DFT results

Calculations on CaSnF6 (P312) with r²SCAN + SOC yield a valence spin splitting of 17 meV, a valence spin splitting coefficient α of 0.06 eV Å and a conduction spin splitting of 0.00 meV.